According to BEEF-vdW, VTe2 (space group P-3m1, trigonal) has a magnetization M of 0.40 μB/atom.